Relaxed structures from a DFT study of N on Si's site next to Zn on Si's site in Si (Fd-3m)

They can include metastable forms and reference structures, such as a clean host or a free molecule. Learned potentials proposed many of the starting structures, and made any amorphous part.

A periodic cell (NSi214Zn, charge -1), relaxed in HSE06:
216
Lattice="16.3327 0 0 0 0 16.3327 0 -16.3327 0" pbc="T T T"
Si 0.676 -15.654 0.68
Si 6.103 -15.657 0.664
Si 11.568 -15.651 0.686
Si 3.396 -12.938 0.672
Si 8.843 -12.933 0.684
Si 14.29 -12.929 0.686
Si 0.676 -10.222 0.666
Si 6.122 -10.21 0.679
Si 11.572 -10.204 0.684
Si 3.402 -7.488 0.677
Si 8.849 -7.483 0.679
Si 14.296 -7.464 0.664
Si 0.678 -4.759 0.677
Si 6.128 -4.762 0.677
Si 11.577 -4.757 0.672
Si 3.398 -2.039 0.677
Si 8.862 -2.037 0.666
Si 14.293 -2.037 0.68
Si 4.757 -14.296 2.04
Si 15.65 -14.293 2.046
Si 2.037 -11.568 2.032
Si 7.484 -11.57 2.044
Si 15.65 -8.857 2.031
Si 4.763 -8.847 2.041
Si 10.209 -8.844 2.044
Si 2.04 -6.125 2.039
Si 7.486 -6.124 2.041
Si 12.935 -6.118 2.04
Si 4.765 -3.4 2.039
Si 10.207 -3.398 2.032
Si 15.653 -3.399 2.045
Si 2.038 -0.681 2.045
Si 7.496 -0.678 2.031
Si 12.933 -0.678 2.046
Si 10.209 -14.292 2.052
Si 12.931 -11.57 2.052
Si 3.398 -15.653 3.409
Si 8.863 -15.657 3.424
Si 14.301 -15.662 3.416
Si 0.68 -12.922 3.396
Si 6.125 -12.936 3.403
Si 11.578 -12.939 3.418
Si 3.402 -10.211 3.4
Si 8.849 -10.21 3.405
Si 14.296 -10.224 3.424
Si 0.677 -7.494 3.394
Si 6.124 -7.485 3.403
Si 11.575 -7.485 3.403
Si 3.397 -4.758 3.406
Si 8.85 -4.762 3.4
Si 14.292 -4.759 3.409
Si 0.68 -2.041 3.413
Si 6.133 -2.038 3.394
Si 11.561 -2.041 3.396
Si 2.031 -14.275 4.754
Si 7.487 -14.296 4.77
Si 12.943 -14.304 4.787
Si 4.764 -11.571 4.763
Si 10.211 -11.572 4.769
Si 15.651 -11.608 4.804
Si 2.04 -8.849 4.763
Si 7.486 -8.847 4.765
Si 12.935 -8.848 4.77
Si 4.762 -6.123 4.765
Si 10.21 -6.125 4.763
Si 15.661 -6.126 4.762
Si 2.04 -3.401 4.779
Si 7.489 -3.4 4.763
Si 12.914 -3.392 4.754
Si 4.765 -0.689 4.762
Si 10.247 -0.679 4.804
Si 15.657 -0.685 4.788
Si 6.118 -15.653 6.129
Si 0.709 -15.646 6.123
Si 3.404 -12.931 6.124
Si 8.855 -12.938 6.131
Si 0.678 -10.211 6.129
Si 6.128 -10.211 6.126
Si 11.577 -10.216 6.131
Si 3.397 -7.483 6.13
Si 8.85 -7.488 6.126
Si 14.292 -7.479 6.129
Si 0.66 -4.752 6.136
Si 6.122 -4.758 6.13
Si 11.57 -4.765 6.124
Si 14.285 -2.07 6.123
Si 3.392 -2.02 6.136
Si 8.85 -2.039 6.129
Si 11.643 -15.667 6.2
Si 14.306 -13.003 6.2
Si 4.773 -14.275 7.496
Si 10.223 -14.301 7.495
Si 2.042 -11.571 7.485
Si 7.495 -11.568 7.49
Si 12.94 -11.583 7.495
Si 10.207 -8.856 7.49
Si 4.765 -8.849 7.488
Si 15.653 -8.843 7.49
Si 2.04 -6.109 7.487
Si 7.489 -6.125 7.488
Si 12.914 -6.134 7.496
Si 4.748 -3.401 7.487
Si 10.21 -3.403 7.485
Si 15.616 -3.402 7.486
Si 7.483 -0.681 7.49
Si 2.042 -0.644 7.486
Si 15.678 -14.402 7.594
Si 13.041 -0.706 7.594
Si 3.404 -15.646 8.818
Si 0.681 -12.934 8.846
Si 6.131 -12.922 8.847
Si 3.398 -10.211 8.849
Si 0.68 -7.475 8.847
Si 11.561 -7.492 8.847
Si 8.85 -4.759 8.849
Si 14.285 -4.765 8.818
Zn 0.721 -2.082 8.806
Si 6.114 -2.041 8.847
Si 11.573 -2.042 8.846
Si 8.848 -15.654 8.851
Si 11.599 -12.96 8.855
Si 8.861 -10.222 8.851
Si 14.293 -10.208 8.851
Si 6.133 -7.494 8.85
Si 3.392 -4.752 8.868
Si 14.468 -15.829 9.152
Si 1.934 -14.402 10.182
Si 7.481 -14.293 10.21
Si 12.966 -14.326 10.23
Si 4.724 -11.608 10.209
Si 10.227 -11.588 10.213
Si 15.648 -11.576 10.212
Si 7.496 -8.857 10.21
Si 2.038 -8.843 10.207
Si 12.933 -8.842 10.21
Si 4.765 -6.126 10.199
Si 10.247 -6.084 10.209
Si 15.657 -6.1 10.203
Si 2.042 -3.402 10.244
Si 7.483 -3.399 10.207
Si 13.041 -3.295 10.182
Si 4.74 -0.685 10.203
Si 10.215 -0.676 10.212
N 15.401 -0.43 10.459
Si 0.376 -15.829 11.392
Si 14.468 -1.737 11.392
Si 6.111 -15.662 11.559
Si 11.558 -15.637 11.584
Si 3.327 -13.003 11.554
Si 8.841 -12.929 11.57
Si 14.276 -12.919 11.584
Si 0.676 -10.208 11.567
Si 6.103 -10.224 11.564
Si 11.568 -10.202 11.57
Si 3.398 -7.479 11.568
Si 8.863 -7.464 11.564
Si 14.301 -7.472 11.559
Si 0.709 -4.765 11.575
Si 6.118 -4.759 11.568
Si 11.643 -4.688 11.554
Si 3.404 -2.07 11.575
Si 8.848 -2.037 11.567
Si 15.678 -3.295 12.819
Si 1.934 -0.706 12.819
Si 4.74 -14.304 12.917
Si 10.196 -14.281 12.94
Si 15.63 -14.326 12.894
Si 2.032 -11.583 12.92
Si 7.475 -11.57 12.928
Si 12.92 -11.556 12.94
Si 4.757 -8.848 12.925
Si 10.209 -8.836 12.928
Si 15.65 -8.842 12.927
Si 2.031 -6.134 12.946
Si 7.487 -6.118 12.925
Si 12.943 -6.101 12.917
Si 4.773 -3.392 12.946
Si 10.223 -3.393 12.92
Si 7.481 -0.678 12.927
Si 12.966 -0.658 12.894
Si 3.327 -15.667 14.217
Si 14.306 -4.688 14.217
Si 8.841 -15.651 14.292
Si 14.276 -15.637 14.302
Si 0.672 -12.96 14.261
Si 6.109 -12.939 14.282
Si 11.562 -12.923 14.298
Si 3.396 -10.216 14.283
Si 8.843 -10.204 14.288
Si 14.29 -10.202 14.292
Si 0.68 -7.492 14.299
Si 6.125 -7.485 14.285
Si 11.578 -7.47 14.282
Si 3.404 -4.765 14.29
Si 8.855 -4.757 14.283
Si 0.681 -2.042 14.287
Si 6.131 -2.041 14.299
Si 11.599 -2.033 14.261
Si 2.032 -14.301 15.637
Si 4.759 -11.572 15.649
Si 15.647 -11.588 15.633
Si 4.764 -6.125 15.65
Si 10.211 -6.119 15.649
Si 15.651 -6.084 15.613
Si 2.042 -3.403 15.65
Si 12.94 -3.393 15.637
Si 4.724 -0.679 15.613
Si 10.227 -0.675 15.633
Si 15.648 -0.676 15.645
Si 7.475 -14.292 15.651
Si 12.92 -14.281 15.664
Si 10.203 -11.563 15.657
Si 2.037 -8.856 15.653
Si 7.484 -8.844 15.651
Si 12.931 -8.836 15.651
Si 7.495 -3.398 15.653

A periodic cell (NSi214Zn, net moment 1 μB), relaxed in HSE06:
216
Lattice="16.3327 0 0 0 0 16.3327 0 -16.3327 0" pbc="T T T"
Si 0.708 -15.757 0.572
Si 0.667 -4.784 0.608
Si 14.396 -2.068 0.572
Si 3.424 -2.028 0.608
Si 11.587 -15.663 0.671
Si 6.148 -15.625 0.678
Si 3.404 -12.932 0.682
Si 8.86 -12.929 0.678
Si 14.303 -12.947 0.671
Si 0.679 -10.211 0.68
Si 6.128 -10.215 0.682
Si 11.569 -10.22 0.678
Si 3.399 -7.494 0.693
Si 8.855 -7.488 0.682
Si 14.264 -7.509 0.679
Si 6.134 -4.76 0.693
Si 11.572 -4.765 0.682
Si 8.85 -2.04 0.68
Si 15.668 -14.363 1.969
Si 4.768 -14.289 2.043
Si 10.22 -14.3 2.036
Si 2.041 -11.574 2.039
Si 7.492 -11.574 2.043
Si 12.94 -11.58 2.036
Si 4.766 -8.855 2.047
Si 10.213 -8.853 2.043
Si 15.652 -8.846 2.039
Si 2.028 -6.106 2.012
Si 7.495 -6.126 2.047
Si 12.929 -6.129 2.044
Si 4.746 -3.389 2.012
Si 10.214 -3.401 2.039
Si 15.671 -3.436 2.008
Si 2.075 -0.699 2.008
Si 7.485 -0.679 2.039
Si 13.003 -0.695 1.969
Si 3.4 -15.654 3.393
Si 8.852 -15.656 3.399
Si 14.306 -15.667 3.379
Si 0.681 -12.971 3.364
Si 6.127 -12.931 3.407
Si 11.574 -12.935 3.399
Si 3.401 -10.215 3.409
Si 8.848 -10.209 3.405
Si 14.296 -10.213 3.399
Si 0.687 -7.48 3.392
Si 6.126 -7.487 3.406
Si 11.57 -7.487 3.408
Si 3.401 -4.761 3.381
Si 8.855 -4.761 3.409
Si 14.293 -4.76 3.393
Si 0.696 -2.056 3.362
Si 6.119 -2.047 3.392
Si 11.61 -2.041 3.364
Si 12.941 -14.301 4.748
Si 15.659 -11.587 4.744
Si 2.044 -3.404 4.75
Si 10.227 -0.687 4.744
Si 15.668 -0.696 4.738
Si 2.044 -14.296 4.758
Si 7.488 -14.297 4.765
Si 4.764 -11.573 4.772
Si 10.211 -11.572 4.762
Si 2.039 -8.848 4.765
Si 7.487 -8.847 4.768
Si 12.937 -8.848 4.765
Si 4.758 -6.119 4.757
Si 10.213 -6.124 4.772
Si 15.656 -6.121 4.755
Si 7.488 -3.399 4.765
Si 12.935 -3.404 4.758
Si 4.761 -0.684 4.755
Si 0.682 -15.661 6.113
Si 6.118 -15.657 6.125
Si 11.572 -15.654 6.115
Si 3.398 -12.936 6.131
Si 8.846 -12.93 6.124
Si 14.294 -12.933 6.115
Si 0.679 -10.214 6.131
Si 6.123 -10.207 6.13
Si 11.57 -10.206 6.124
Si 3.4 -7.484 6.125
Si 8.846 -7.484 6.13
Si 14.297 -7.479 6.125
Si 0.683 -4.76 6.119
Si 6.123 -4.76 6.125
Si 11.575 -4.759 6.131
Si 3.399 -2.043 6.119
Si 8.853 -2.039 6.131
Si 14.3 -2.042 6.113
Si 4.758 -14.3 7.495
Si 10.205 -14.293 7.481
Si 15.654 -14.295 7.475
Si 2.037 -11.582 7.5
Si 7.484 -11.57 7.489
Si 12.933 -11.566 7.481
Si 4.76 -8.845 7.491
Si 10.209 -8.844 7.489
Si 15.658 -8.825 7.502
Si 2.039 -6.119 7.488
Si 7.484 -6.121 7.491
Si 12.94 -6.118 7.495
Si 4.759 -3.4 7.488
Si 10.221 -3.398 7.5
Si 15.656 -3.399 7.485
Si 2.039 -0.684 7.485
Si 7.465 -0.685 7.502
Si 12.934 -0.682 7.475
Si 8.837 -15.652 8.846
Si 14.283 -15.643 8.832
Si 6.119 -12.931 8.85
Si 11.563 -12.924 8.841
Si 8.844 -10.204 8.849
Si 14.292 -10.198 8.846
Si 11.571 -7.48 8.85
Si 3.401 -4.761 8.849
Si 3.392 -15.663 8.861
Si 0.676 -12.954 8.865
Si 3.398 -10.208 8.853
Si 6.121 -7.482 8.854
Si 0.679 -7.444 8.885
Si 8.847 -4.758 8.853
Si 14.302 -4.752 8.861
Si 0.676 -2.037 8.852
Si 6.083 -2.039 8.885
Si 11.594 -2.036 8.865
Si 2.034 -14.326 10.243
Si 7.472 -14.296 10.214
Si 12.924 -14.284 10.197
Si 4.756 -11.574 10.216
Si 10.203 -11.564 10.211
Si 15.651 -11.565 10.202
Si 2.036 -8.84 10.213
Si 7.483 -8.844 10.215
Si 12.936 -8.832 10.214
Si 4.758 -6.118 10.217
Si 10.213 -6.117 10.216
Si 2.041 -3.401 10.212
Si 7.48 -3.397 10.213
Si 12.966 -3.394 10.243
Si 10.205 -0.678 10.201
Si 15.638 -0.665 10.196
Si 15.662 -6.054 10.279
Si 4.693 -0.69 10.279
Si 0.651 -15.692 11.612
Si 6.105 -15.661 11.58
Si 11.556 -15.64 11.555
Si 3.393 -12.943 11.576
Si 8.836 -12.928 11.57
Si 14.28 -12.916 11.555
Si 0.677 -10.208 11.569
Si 6.117 -10.206 11.574
Si 11.568 -10.197 11.57
Si 3.395 -7.479 11.576
Si 8.845 -7.477 11.574
Si 14.3 -7.465 11.58
Si 6.119 -4.756 11.576
Si 11.582 -4.754 11.576
Si 8.847 -2.038 11.569
Si 14.332 -2.011 11.612
Si 0.697 -4.65 11.674
Si 3.29 -2.057 11.674
Si 4.695 -14.356 12.94
Si 10.204 -14.287 12.927
Si 15.636 -14.275 12.913
Si 2.037 -11.571 12.93
Si 7.464 -11.581 12.935
Si 12.927 -11.564 12.927
Si 4.755 -8.84 12.939
Si 10.221 -8.825 12.935
Si 15.654 -8.844 12.932
Si 7.48 -6.116 12.939
Si 12.995 -6.055 12.94
Si 10.211 -3.397 12.93
Si 7.484 -0.681 12.932
Si 12.915 -0.664 12.913
Si 2.032 -6.112 12.953
Si 4.752 -3.393 12.953
Si 15.824 -3.116 13.113
Si 1.756 -0.852 13.113
N 0.499 -1.86 14.11
Si 3.305 -15.749 14.315
Si 8.848 -15.651 14.29
Si 14.331 -15.691 14.259
Si 6.088 -12.966 14.29
Si 11.591 -12.951 14.286
Si 0.677 -12.936 14.286
Si 3.397 -10.21 14.294
Si 8.853 -10.214 14.29
Si 14.29 -10.208 14.29
Si 0.669 -7.484 14.303
Si 6.123 -7.483 14.298
Si 11.605 -7.448 14.29
Si 3.429 -4.788 14.284
Si 8.85 -4.758 14.294
Si 14.388 -4.665 14.315
Si 6.124 -2.029 14.302
Si 11.575 -2.037 14.286
Si 15.826 -0.854 15.365
Zn 1.856 -3.217 15.548
Si 7.498 -14.278 15.649
Si 12.965 -14.326 15.644
Si 10.222 -11.583 15.648
Si 15.654 -11.572 15.648
Si 12.918 -8.859 15.649
Si 10.211 -0.681 15.648
Si 2.044 -14.291 15.651
Si 4.761 -11.574 15.652
Si 7.49 -8.85 15.657
Si 2.04 -8.846 15.654
Si 4.76 -6.12 15.682
Si 10.213 -6.121 15.652
Si 15.621 -6.148 15.671
Si 7.486 -3.4 15.654
Si 12.93 -3.404 15.651
Si 4.788 -0.649 15.671

A periodic cell (NSi214Zn, charge -1), relaxed in HSE06:
216
Lattice="16.3327 0 0 0 0 16.3327 0 -16.3327 0" pbc="T T T"
Si 0.706 -15.763 0.57
Si 14.402 -2.067 0.57
Si 11.584 -15.662 0.669
Si 6.134 -15.636 0.668
Si 3.403 -12.932 0.678
Si 8.856 -12.929 0.674
Si 14.301 -12.944 0.669
Si 0.681 -10.204 0.674
Si 6.126 -10.21 0.676
Si 11.568 -10.217 0.673
Si 3.401 -7.47 0.676
Si 8.85 -7.486 0.676
Si 14.275 -7.495 0.668
Si 0.644 -4.763 0.678
Si 6.109 -4.762 0.676
Si 11.571 -4.764 0.678
Si 3.402 -2.005 0.678
Si 8.844 -2.042 0.674
Si 15.667 -14.364 1.963
Si 4.765 -14.292 2.04
Si 10.216 -14.299 2.033
Si 2.039 -11.572 2.035
Si 7.489 -11.571 2.038
Si 12.938 -11.577 2.033
Si 4.758 -8.843 2.034
Si 10.211 -8.849 2.038
Si 15.653 -8.84 2.035
Si 2.021 -6.113 2.028
Si 7.483 -6.119 2.034
Si 12.931 -6.125 2.04
Si 4.752 -3.381 2.028
Si 10.211 -3.4 2.035
Si 15.646 -3.431 2.041
Si 2.07 -0.674 2.041
Si 7.479 -0.681 2.035
Si 13.004 -0.695 1.963
Si 8.848 -15.657 3.394
Si 14.304 -15.665 3.377
Si 3.392 -15.636 3.41
Si 0.679 -12.969 3.36
Si 6.125 -12.932 3.401
Si 11.572 -12.933 3.395
Si 3.401 -10.21 3.401
Si 8.847 -10.208 3.399
Si 14.296 -10.209 3.394
Si 0.689 -7.487 3.402
Si 6.123 -7.484 3.399
Si 11.571 -7.486 3.401
Si 3.401 -4.762 3.385
Si 8.85 -4.761 3.401
Si 14.275 -4.753 3.41
Si 6.126 -2.05 3.402
Si 0.686 -2.046 3.376
Si 11.608 -2.04 3.36
Si 12.939 -14.299 4.745
Si 15.657 -11.585 4.74
Si 10.224 -0.685 4.74
Si 15.662 -0.69 4.747
Si 2.041 -14.283 4.768
Si 7.486 -14.296 4.761
Si 4.762 -11.572 4.764
Si 10.21 -11.57 4.759
Si 2.038 -8.855 4.77
Si 7.485 -8.846 4.761
Si 12.936 -8.846 4.761
Si 4.758 -6.119 4.758
Si 10.211 -6.123 4.764
Si 15.653 -6.12 4.755
Si 2.041 -3.402 4.751
Si 7.494 -3.399 4.77
Si 12.922 -3.402 4.767
Si 4.759 -0.681 4.755
Si 0.679 -15.654 6.118
Si 6.118 -15.657 6.123
Si 11.57 -15.653 6.112
Si 3.398 -12.929 6.131
Si 8.845 -12.931 6.12
Si 14.292 -12.931 6.112
Si 0.678 -10.218 6.132
Si 6.124 -10.208 6.123
Si 11.57 -10.205 6.12
Si 3.401 -7.486 6.125
Si 8.847 -7.484 6.123
Si 14.296 -7.479 6.123
Si 0.681 -4.759 6.119
Si 6.126 -4.761 6.125
Si 11.568 -4.759 6.131
Si 3.399 -2.042 6.119
Si 8.857 -2.039 6.132
Si 14.293 -2.039 6.118
Si 4.757 -14.299 7.492
Si 10.204 -14.294 7.479
Si 15.651 -14.29 7.477
Si 2.037 -11.583 7.498
Si 7.483 -11.57 7.485
Si 12.933 -11.565 7.479
Si 4.762 -8.849 7.486
Si 10.21 -8.844 7.485
Si 15.657 -8.825 7.5
Si 2.039 -6.12 7.487
Si 7.489 -6.123 7.486
Si 12.938 -6.118 7.492
Si 4.759 -3.4 7.487
Si 10.222 -3.398 7.498
Si 15.654 -3.398 7.484
Si 2.037 -0.682 7.484
Si 7.464 -0.685 7.5
Si 12.929 -0.679 7.477
Si 8.836 -15.653 8.845
Si 14.281 -15.642 8.832
Si 6.119 -12.933 8.848
Si 11.563 -12.924 8.839
Si 3.398 -10.217 8.844
Si 8.845 -10.205 8.845
Si 14.292 -10.197 8.845
Si 6.125 -7.486 8.847
Si 11.572 -7.48 8.848
Si 3.403 -4.764 8.847
Si 8.856 -4.759 8.844
Si 3.393 -15.662 8.859
Si 0.675 -12.949 8.864
Si 0.679 -7.445 8.884
Si 14.301 -4.754 8.859
Si 0.677 -2.037 8.852
Si 6.085 -2.04 8.884
Si 11.588 -2.036 8.864
Si 2.034 -14.321 10.236
Si 7.47 -14.299 10.214
Si 12.923 -14.284 10.199
Si 4.757 -11.577 10.214
Si 10.204 -11.565 10.208
Si 15.651 -11.563 10.205
Si 2.041 -8.853 10.197
Si 7.486 -8.846 10.211
Si 12.939 -8.831 10.214
Si 4.765 -6.125 10.207
Si 10.216 -6.118 10.214
Si 2.042 -3.403 10.21
Si 7.492 -3.402 10.197
Si 12.96 -3.394 10.236
Si 10.202 -0.679 10.205
Si 15.637 -0.665 10.195
Si 15.667 -6.049 10.279
Si 4.688 -0.695 10.279
Si 0.658 -15.687 11.602
Si 6.101 -15.665 11.58
Si 11.557 -15.642 11.557
Si 3.393 -12.944 11.576
Si 8.836 -12.931 11.568
Si 14.281 -12.917 11.557
Si 0.679 -10.203 11.569
Si 6.118 -10.209 11.571
Si 11.57 -10.197 11.568
Si 3.392 -7.495 11.551
Si 8.848 -7.479 11.571
Si 14.304 -7.462 11.58
Si 6.134 -4.753 11.551
Si 11.584 -4.754 11.576
Si 8.842 -2.039 11.569
Si 14.327 -2.019 11.602
Si 0.706 -4.656 11.678
Si 3.295 -2.067 11.678
Si 4.688 -14.364 12.943
Si 10.202 -14.29 12.926
Si 15.637 -14.28 12.912
Si 2.037 -11.569 12.93
Si 7.464 -11.585 12.933
Si 12.929 -11.563 12.926
Si 4.759 -8.84 12.928
Si 10.224 -8.825 12.933
Si 15.662 -8.833 12.937
Si 2.07 -6.126 12.921
Si 7.479 -6.12 12.928
Si 13.003 -6.049 12.943
Si 4.765 -3.431 12.921
Si 10.209 -3.398 12.93
Si 7.472 -0.69 12.937
Si 12.92 -0.665 12.912
Si 15.829 -3.098 13.105
Si 1.737 -0.857 13.105
N 0.43 -1.791 14.038
Si 3.295 -15.763 14.315
Si 8.842 -15.654 14.287
Si 14.327 -15.687 14.267
Si 6.085 -12.969 14.287
Si 0.677 -12.937 14.285
Si 11.588 -12.949 14.283
Si 3.399 -10.204 14.289
Si 8.857 -10.218 14.287
Si 14.293 -10.203 14.287
Si 0.686 -7.461 14.294
Si 6.126 -7.487 14.298
Si 11.608 -7.445 14.287
Si 3.402 -4.763 14.252
Si 8.843 -4.759 14.289
Si 14.402 -4.656 14.315
Si 6.1 -2.046 14.294
Si 11.576 -2.037 14.285
Si 15.829 -0.857 15.345
Si 7.492 -14.283 15.649
Si 12.96 -14.321 15.642
Si 4.759 -11.572 15.648
Si 10.222 -11.583 15.645
Si 15.654 -11.569 15.646
Si 7.494 -8.855 15.646
Si 12.922 -8.853 15.649
Si 2.041 -8.836 15.65
Si 4.752 -6.113 15.629
Si 10.211 -6.12 15.648
Si 7.475 -3.402 15.65
Si 10.209 -0.682 15.646
Si 2.042 -14.295 15.65
Si 15.646 -6.126 15.679
Zn 2.082 -3.442 15.69
Si 12.934 -3.403 15.65
Si 4.765 -0.674 15.679
